Q: What does DFT-r2SCAN give for Ti$_{3}$Ru$_{4}$Zn (space group R$\bar{3}$m, #166)?
A: The ΔE$_{f}$ is -0.65 eV/atom.

Q: What does DFT-r2SCAN give for ScRuSn (space group I4/mmm, #139)?
A: The mean Bader effective charge Q$_{B}$ of Sc is 1.55 e, the mean Bader effective charge Q$_{B}$ of Ru is -1.05 e and the mean Bader effective charge Q$_{B}$ of Sn is -0.50 e.

Task: estimate the DFT-r2SCAN result for Rb3Sr2PaO6 (space group C2/m).
Answer: average volume of rubidium atoms by Bader partitioning 24.9 Å3, average volume of strontium atoms by Bader partitioning 17.4 Å3, average volume of protactinium atoms by Bader partitioning 16.1 Å3 and average volume of oxygen atoms by Bader partitioning 17.0 Å3

Q: What does r2SCAN+U give for MgCoTeO6 (space group P312)?
A: The average cobalt spin moment with its induced spin polarisation included is 1 μ_B.

Q: What does DFT-r2SCAN give for SrTiGeO$_{5}$ (space group P2$_{1}$/c, #14)?
A: The stiffness matrix element C$_{46}$ is 25.6 GPa.

Q: What does DFT-HSE06 give for K$_{3}$NdSm$_{2}$Se$_{6}$ (space group C2/m, #12) (remark: 4f levels left out)?
A: The calculated lowest direct bandgap is 3.09 eV.

Q: What does DFT-r2SCAN give for Sc$_{2}$Ag$_{4}$Zn$_{5}$ (space group Fmmm, #69)?
A: The Drude plasma frequency is 3.93 eV, the rms electron group velocity at E$_{F}$ is 4.30 ×10⁵ m/s, the ρλ is 15.2 ×10⁻¹⁶ Ω m², the ω$_{p}$,min is 3.42 eV, the plasma frequency along the direction where it is highest is 4.38 eV and the ρ × λ (best axis) is 13.2 ×10⁻¹⁶ Ω m².

Q: What does r2SCAN+rVV10 give for SiCH₂Cl₃ (space group P2₁/c, No. 14)?
A: The B/G is 1.56, the longitudinal sound velocity v$_{L}$ is 3.02 km/s, the shear wave velocity is 1.78 km/s, the Debye sound velocity v$_{D}$ is 1.97 km/s, the Θ$_{D}$ is 221 K and the lower limit of lattice thermal conductivity is 0.52 W/m-K.

Q: What does DFT-r2SCAN give for BaReH$_{9}$ (barium rhenium hydride) (space group P6$_{3}$/mmc, #194)?
A: The stiffness matrix element C$_{11}$ is 51.3 GPa, the stiffness matrix element C$_{12}$ is 20.3 GPa, the stiffness matrix element C$_{13}$ is 23.4 GPa, the stiffness matrix element C$_{33}$ is 76.4 GPa and the stiffness matrix element C$_{44}$ is 21.5 GPa.

Q: What does r2SCAN+rVV10 shifted to the HSE06 gap give for Ba2SnS4 (space group P21/m)?
A: The direct absorption onset at α = 1 μm⁻¹ is 3.22 eV, the calculated energy difference ΔE (absorption onset minus band gap) is 0.05 eV, the direct absorption onset at α = 10 μm⁻¹ is 3.94 eV, the direct-transition absorption coefficient α(589 nm) is 0.00 per μm and the limiting efficiency of a 0.5-micrometre-thick solar cell based on the direct absorption spectrum is 2.5 %.

Task: estimate the DFT-r2SCAN result for Sr$_{2}$MgZn$_{2}$Sn$_{2}$(PO$_{4}$)$_{4}$ (space group P1, #1).
Answer: stiffness matrix element C$_{44}$ 34.0 GPa, stiffness matrix element C$_{55}$ 30.1 GPa, stiffness matrix element C$_{66}$ 28.3 GPa, stiffness matrix element C$_{14}$ 1.9 GPa, stiffness matrix element C$_{15}$ 4.6 GPa and stiffness matrix element C$_{16}$ -2.7 GPa

Task: estimate the DFT-r2SCAN result for MAB phase Mn2AlB2 (space group Cmmm).
Answer: mean Bader effective charge Q$_{B}$ of Mn 0.26 e, mean Bader effective charge Q$_{B}$ of Al 1.51 e and mean Bader effective charge Q$_{B}$ of B -1.01 e

Task: estimate the r2SCAN+rVV10 result for Y6As2Te3Se (space group C2/m).
Answer: Te 5s-band center vs. E$_{F}$ (occupied states) -12.60 eV, Te 5p electron count per atom (filled states) 4.6, Te 5p-band center vs. E$_{F}$ (occupied states) -4.21 eV, Se 4p electron count per atom (filled states) 4.6 and Se 4p-band center vs. E$_{F}$ (occupied states) -5.26 eV

Task: estimate the DFT-r2SCAN result for Fe$_{2}$NiAl$_{4}$ (space group I4/mmm, #139).
Answer: worst-axis ρ$_{0λ}$ 53.3 ×10⁻¹⁶ Ω m²

Q: What does DFT-HSE06 give for MgTi$_{2}$VO$_{6}$ (space group R3, #146)?
A: The calculated lowest direct bandgap is 1.65 eV.

Task: estimate the DFT-r2SCAN result for La3Pt2Ga4 (space group C2/m).
Answer: unscreened free-electron (Drude) plasma energy 2.68 eV, lowest principal unscreened plasma frequency 1.89 eV, lowest plasmon excitation energy 12.93 eV, localised surface plasmon Q factor (−ε$_{1}$/ε$_{2}$) for 633 nm light 0.13, opaque-surface solar absorptance α$_{sol}$ 43 % and T$_{vis}$ of a 10 nm film 26 %